DFT results

We ran r²SCAN on a (010) film of In5P2Sb3 (about 9 Å thick (on the ordered crystal's own axes), with Ga for the outermost In) (remark: doubtful) and found that its DOS within ~0.2 eV of E_F is 0.485 states/eV per atom.